Calculations on the aqueous-phase scission of the Si-C linkage by HF₂⁻ in the SiF₃-CH₃ cluster representing an organosilicate low-κ dielectric (3 extra explicit H2O, [etchant] = 1 M, associative pathway) with LC-ωPBE-D3(BJ)/SMD//B3LYP-D4 (remark: this method missed its lab check) yield a Gibbs energy of the reactant complex relative to the separated reactants (25 °C) of 28.5 kJ/mol, a Gibbs energy of the first transition state relative to the separated reactants (Si-F forms, 25 °C) of 37.8 kJ/mol, a Gibbs energy of the first intermediate relative to the separated reactants (adduct, 25 °C) of 15.9 kJ/mol, a Gibbs energy of the second transition state relative to the separated reactants (Si-F forms and H transfer, 25 °C) of 42.2 kJ/mol, a Gibbs energy of the second intermediate relative to the separated reactants (adduct, 25 °C) of 40.6 kJ/mol and a Gibbs energy of the third transition state relative to the separated reactants (Si-C breaks and 2 H transfers, 25 °C) of 117.5 kJ/mol.
Calculations on the aqueous oxidation of the Si-Si bond of Si(OH)-Si under the dimer of a nine-atom cage cut from Si(100) and capped with H (a cluster model of silicon) by H2O2 (3 additional explicit water molecules, 1 M etchant, stepwise oxidation) with PBE0-D3(BJ)/SMD//B3LYP-D4 (remark: this method missed its lab check) yield a Gibbs energy of the reactant complex relative to the separated reactants (25 °C) of 17.6 kJ/mol, a Gibbs energy of the first transition state relative to the separated reactants (Si-O forms and H transfer, 25 °C) of 73.1 kJ/mol, a Gibbs energy of the intermediate relative to the separated reactants (adduct, 25 °C) of 69.2 kJ/mol, a Gibbs energy of the second transition state relative to the separated reactants (Si-O forms, Si-Si breaks, O-O breaks and 3 H transfers, 25 °C) of 77.6 kJ/mol and a Gibbs energy of the product complex relative to the separated reactants (25 °C) of -468.4 kJ/mol.
With r²SCAN-D4/SMD//B3LYP-D4, we obtain for the aqueous cleavage of the Si-O bond of SiH(OH)2-OSiH3 (a cluster model of hydrogen silsesquioxane) by water (helped by H3PO4) (3 extra explicit H2O, [etchant] = 1 M, associative pathway) (remark: this method missed its lab check) a Gibbs energy of the reactant complex relative to the separated reactants (25 °C) of 3.7 kJ/mol, a Gibbs energy of the first intermediate relative to the separated reactants (adduct, 25 °C) of 53.3 kJ/mol, a Gibbs energy of the second intermediate relative to the separated reactants (adduct, 25 °C) of 69.0 kJ/mol and a Gibbs energy of the product complex relative to the separated reactants (25 °C) of 25.7 kJ/mol.
With PBE0-D3(BJ)/SMD//B3LYP-D4, we obtain for the aqueous oxidation of the Si-H bond of Si(OSiH3)3-H (a cluster model of silicon's native oxide) by H2O2 with F⁻ (multi-step oxidation pathway, 3 extra explicit waters, 1 mol L⁻¹ pre-associated etchant) (remark: this method missed its lab check) a Gibbs energy of the reactant complex relative to the separated reactants (25 °C) of 33.4 kJ/mol, a Gibbs energy of the first transition state relative to the separated reactants (Si-O forms and H transfer, 25 °C) of 59.2 kJ/mol, a Gibbs energy of the intermediate relative to the separated reactants (adduct, 25 °C) of 51.5 kJ/mol, a Gibbs energy of the second transition state relative to the separated reactants (H-O forms, Si-H breaks, O-O breaks and 2 H transfers, 25 °C) of 89.3 kJ/mol and a Gibbs energy of the product complex relative to the separated reactants (25 °C) of -423.4 kJ/mol.
Calculations on cleavage of the Si–O bond of Si(OSiH₃)₂(CH₃)–OSiH₃, a molecular model of a low-κ organosilicate dielectric, by a pair of HF molecules in water (with 3 extra waters treated explicitly, 1 mol L⁻¹ preassembled etchant, direct pathway involving no adduct) with ωB97M-V/SMD//B3LYP-D4 (remark: this method missed its lab check) yield a Gibbs energy of the reactant complex relative to the separated reactants (25 °C) of 34.5 kJ/mol, a Gibbs energy of the transition state relative to the separated reactants (Si-F forms, Si-O breaks and 5 H transfers, 25 °C) of 75.3 kJ/mol and a Gibbs energy of the product complex relative to the separated reactants (25 °C) of 29.8 kJ/mol.
Calculations on the oxidation of the Si–Si bond in the silicon cluster model Si(SiH₃)F₂–SiH₃ by aqueous peracetic acid (3 additional explicit water molecules, 1 M etchant, stepwise oxidation) with DLPNO-CCSD(T)/CBS//B3LYP-D4 plus ωB97M-V/SMD solvation (remark: this method missed its lab check) yield a Gibbs energy of the reactant complex relative to the separated reactants (25 °C) of 28.9 kJ/mol, a Gibbs energy of the first transition state relative to the separated reactants (Si-O forms and H transfer, 25 °C) of 48.1 kJ/mol, a Gibbs energy of the intermediate relative to the separated reactants (adduct, 25 °C) of 37.2 kJ/mol, a Gibbs energy of the second transition state relative to the separated reactants (Si-O forms, Si-Si breaks and O-O breaks, 25 °C) of 60.0 kJ/mol and a Gibbs energy of the product complex relative to the separated reactants (25 °C) of -537.8 kJ/mol.
Calculations on OH⁻-induced rupture of the Si–C bond of Si(CH₂SiH₃)F₂-CH₂SiH₃ (a molecular model of SiC or SiCO) in aqueous media (3 extra explicit H2O, [etchant] = 1 M, associative pathway) with ωB97M-V/C-PCM//B3LYP-D4 (remark: this method missed its lab check) yield a Gibbs energy of the reactant complex relative to the separated reactants (25 °C) of 40.7 kJ/mol, a Gibbs energy of the first transition state relative to the separated reactants (Si-O forms and H transfer, 25 °C) of 41.0 kJ/mol, a Gibbs energy of the intermediate relative to the separated reactants (adduct, 25 °C) of -30.4 kJ/mol, a Gibbs energy of the second transition state relative to the separated reactants (Si-C breaks and H transfer, 25 °C) of 88.2 kJ/mol and a Gibbs energy of the product complex relative to the separated reactants (25 °C) of -107.7 kJ/mol.
Calculations on Si–Si bond rupture in aqueous medium with OH⁻ as the etching species (silicon represented by the cluster Si(SiH₃)₂(OH)–SiH₃) (3 extra explicit H2O, [etchant] = 1 M, associative pathway) with DLPNO-CCSD(T)/CBS//B3LYP-D4 plus ωB97M-V/SMD solvation (remark: this method missed its lab check) yield a Gibbs energy of the reactant complex relative to the separated reactants (25 °C) of -18.9 kJ/mol, a Gibbs energy of the first transition state relative to the separated reactants (Si-O forms and H transfer, 25 °C) of 42.9 kJ/mol, a Gibbs energy of the first intermediate relative to the separated reactants (adduct, 25 °C) of 16.6 kJ/mol, a Gibbs energy of the second transition state relative to the separated reactants (Si-Si breaks, 25 °C) of 31.7 kJ/mol, a Gibbs energy of the second intermediate relative to the separated reactants (with the bond broken and a new group on the center, 25 °C) of 11.6 kJ/mol and a Gibbs energy of the third transition state relative to the separated reactants (H transfer, 25 °C) of 12.4 kJ/mol.
With ωB97M-V/C-PCM//B3LYP-D4, we obtain for the aqueous cleavage of the B-O bond of B(OH)2-OPO(OH)2 (a cluster model of borophosphosilicate glass) by F⁻ (3 extra explicit H2O, [etchant] = 1 M, associative pathway) (remark: this method missed its lab check) a Gibbs energy of the reactant complex relative to the separated reactants (25 °C) of -36.3 kJ/mol, a Gibbs energy of the first transition state relative to the separated reactants (B-F forms and H transfer, 25 °C) of -8.5 kJ/mol, a Gibbs energy of the intermediate relative to the separated reactants (adduct, 25 °C) of -47.7 kJ/mol, a Gibbs energy of the second transition state relative to the separated reactants (B-O breaks, 25 °C) of -11.8 kJ/mol and a Gibbs energy of the product complex relative to the separated reactants (25 °C) of -48.3 kJ/mol.
With r²SCAN-D4/SMD//B3LYP-D4, we obtain for the aqueous cleavage of the Si-H bond of Si(SiH3)2F-H (a cluster model of silicon) by water (3 further explicit waters, in pure water, associative path) (remark: this method missed its lab check) a Gibbs energy of the reactant complex relative to the separated reactants (25 °C) of 17.9 kJ/mol, a Gibbs energy of the intermediate relative to the separated reactants (adduct, 25 °C) of 57.0 kJ/mol, a Gibbs energy of the second transition state relative to the separated reactants (Si-H breaks and H transfer, 25 °C) of 53.8 kJ/mol and a Gibbs energy of the product complex relative to the separated reactants (25 °C) of -68.6 kJ/mol.
Calculations on the aqueous cleavage of the Hf-O bond of Hf(OH)3-OAl(OH)2(H2O) (a cluster model of doped or mixed HfO2) by OH⁻ (1 M etchant, +3 explicit H2O, hydrolytic cleavage) with ωB97M-V/C-PCM//B3LYP-D4 (remark: this method missed its lab check; includes the metal's uptake of water; the metal may hold too few waters; forms with a further bridge, which can be much lower, were left out) yield a Gibbs energy of the reactant complex relative to the separated reactants (25 °C) of -147.0 kJ/mol, a Gibbs energy of the transition state relative to the separated reactants (Hf-O breaks, 25 °C) of -95.3 kJ/mol and a Gibbs energy of the product complex relative to the separated reactants (25 °C) of -147.4 kJ/mol.
Calculations on the GeH₂F-GeH₃ + F⁻ reaction in water (Ge-Ge cleavage, Ge cluster model) (reactants plus 3 explicit H2O, etchant conc. 1 M, direct non-adduct route) with ωB97M-V/SMD//B3LYP-D4 (remark: this method missed its lab check) yield a Gibbs energy of the reactant complex relative to the separated reactants (25 °C) of 38.4 kJ/mol, a Gibbs energy of the first transition state relative to the separated reactants (Ge-F forms, Ge-O forms and Ge-Ge breaks, 25 °C) of 122.7 kJ/mol, a Gibbs energy of the intermediate relative to the separated reactants (with the bond broken and a new group on the center, 25 °C) of 115.0 kJ/mol, a Gibbs energy of the second transition state relative to the separated reactants (H transfer, 25 °C) of 126.6 kJ/mol and a Gibbs energy of the product complex relative to the separated reactants (25 °C) of 11.5 kJ/mol.